ωB97M-V/SMD//B3LYP-D4 with no outer waters predicts that aqueous [CoF3(OH)]²⁻ (tetrahedral, quartet) has a HOMO energy of -8.503 eV, a LUMO energy (may be a diffuse state) of 1.006 eV, a continuum solvation energy of -903.9 kJ/mol and a dipole moment (about the center of mass) of 2.49 D.
ωB97M-V/SMD//B3LYP-D4 with no outer waters predicts that aqueous [Cu(C2H4NO2)2(H2O)] (square pyramidal, doublet, ligand bound by 2 amine N and 2 carboxyl O; ligand, in any protonation state: glycinate) has a HOMO energy of -9.467 eV, a LUMO energy (may be a diffuse state) of -0.068 eV, a continuum solvation energy of -179.6 kJ/mol and a dipole moment of 3.66 D.
ωB97M-V/SMD//B3LYP-D4 with no outer waters gives aqueous [Ni(C4H13N3)(H2O)3]²⁺ (octahedral, triplet, ligand bound by 3 amine N; ligand, in any protonation state: diethylenetriamine) a HOMO energy of -9.515 eV, a LUMO energy (may be a diffuse state) of 0.566 eV, a continuum solvation energy of -808.6 kJ/mol and a dipole moment (about the center of mass) of 1.90 D.
ωB97M-V/SMD//B3LYP-D4 with no outer waters predicts that Cd(C3H4N2)(H2O)5²⁺ (aq) (octahedral, singlet, ligand bound by 1 ring N, protonated at ring N; ligand, in any protonation state: imidazole) has a HOMO energy of -9.363 eV, a LUMO energy (may be a diffuse state) of 0.311 eV, a continuum solvation energy of -816.9 kJ/mol and a dipole moment (about the center of mass) of 5.15 D.
ωB97M-V/SMD//B3LYP-D4 with no outer waters gives aqueous [Co(NO2)(H2O)4]⁺ (distorted octahedral, quartet, ligand bound by 2 O; ligand, in any protonation state: nitrite) a HOMO energy of -10.021 eV, a LUMO energy (may be a diffuse state) of 0.513 eV, a continuum solvation energy of -359.3 kJ/mol and a dipole moment (about the center of mass) of 11.83 D.
ωB97M-V/SMD//B3LYP-D4 with no outer waters gives [Cu(H3SiO4)(H2O)5]+ in water (octahedral, doublet, ligand bound by 1 O, protonated at O ×3; ligand, in any protonation state: silicate) a HOMO energy of -10.645 eV, a LUMO energy (may be a diffuse state) of -0.560 eV, a continuum solvation energy of -353.0 kJ/mol and a dipole moment (about the center of mass) of 11.20 D.
ωB97M-V/SMD//B3LYP-D4 with no outer waters gives [Cu(CO3)(H2O)4] (solvent: water) (distorted octahedral, doublet, ligand bound by 2 O; ligand, in any protonation state: carbonate) a HOMO energy of -9.392 eV, a LUMO energy (may be a diffuse state) of -0.324 eV, a continuum solvation energy of -244.2 kJ/mol and a dipole moment of 18.10 D.
ωB97M-V/SMD//B3LYP-D4 with no outer waters predicts that [Sn(C2O4)(OH)2(H2O)2] (solvent: water) (octahedral, singlet, ligand bound by 2 carboxyl O; ligand, in any protonation state: oxalate) has a HOMO energy of -10.369 eV, a LUMO energy (may be a diffuse state) of 0.115 eV, a continuum solvation energy of -235.7 kJ/mol and a dipole moment of 16.94 D.
ωB97M-V/SMD//B3LYP-D4 with no outer waters predicts that aqueous [CaCl(H2O)6]⁺ (pentagonal bipyramidal, singlet) has a HOMO energy of -9.709 eV, a LUMO energy (may be a diffuse state) of 0.358 eV, a continuum solvation energy of -416.4 kJ/mol and a dipole moment (about the center of mass) of 16.66 D.
ωB97M-V/SMD//B3LYP-D4 with no outer waters gives [TiO(C4H2O4)(H2O)3] (solvent: water) (distorted octahedral, singlet, ligand bound by 2 carboxyl O; ligand, in any protonation state: maleate) a HOMO energy of -10.149 eV, a LUMO energy (may be a diffuse state) of 0.268 eV, a continuum solvation energy of -240.7 kJ/mol and a dipole moment of 18.20 D.
ωB97M-V/SMD//B3LYP-D4 with no outer waters predicts that the [MoOF5]²⁻ dianion in the aqueous phase (six-coordinate octahedral, total spin 1/2) has a HOMO energy of -8.251 eV, a LUMO energy (may be a diffuse state) of 0.686 eV, a continuum solvation energy of -841.5 kJ/mol and a dipole moment (about the center of mass) of 2.10 D.
ωB97M-V/SMD//B3LYP-D4 with no outer waters gives the [Ir(NH3)5(H2O)]3+ cation in aqueous media (singlet octahedral complex) a HOMO energy of -10.160 eV, a LUMO energy (may be a diffuse state) of 0.521 eV, a continuum solvation energy of -1824.8 kJ/mol and a dipole moment (about the center of mass) of 2.10 D.
ωB97M-V/SMD//B3LYP-D4 with no outer waters predicts that [Al(C7H3NO4)(H2O)3]+ in water (octahedral, singlet, ligand bound by 2 carboxyl O and 1 ring N; ligand, in any protonation state: dipicolinate) has a HOMO energy of -10.393 eV, a LUMO energy (may be a diffuse state) of -0.156 eV, a continuum solvation energy of -429.5 kJ/mol and a dipole moment (about the center of mass) of 11.20 D.
ωB97M-V/SMD//B3LYP-D4 with no outer waters predicts that aqueous [WO2(C6H5O3)(OH)(H2O)] (distorted octahedral, singlet, ligand bound by 1 carbonyl O and 1 phenolic O; ligand, in any protonation state: maltolate) has a HOMO energy of -8.988 eV, a LUMO energy (may be a diffuse state) of 0.172 eV, a continuum solvation energy of -142.2 kJ/mol and a dipole moment of 17.71 D.
ωB97M-V/SMD//B3LYP-D4 with no outer waters gives Ru(C2H7NO)(H2O)4²⁺ (aq) (octahedral, singlet, ligand bound by 1 alcohol OH and 1 amine N, protonated at coordinated alcohol O; ligand, in any protonation state: ethanolamine) a HOMO energy of -8.196 eV, a LUMO energy (may be a diffuse state) of 0.422 eV, a continuum solvation energy of -848.3 kJ/mol and a dipole moment (about the center of mass) of 3.40 D.
ωB97M-V/SMD//B3LYP-D4 with no outer waters gives the aqueous [GaCl4]⁻ ion (tetrahedral, spin multiplicity 1) a HOMO energy of -10.611 eV, a LUMO energy (may be a diffuse state) of 0.405 eV, a continuum solvation energy of -173.4 kJ/mol and a dipole moment (about the center of mass) of 0.01 D.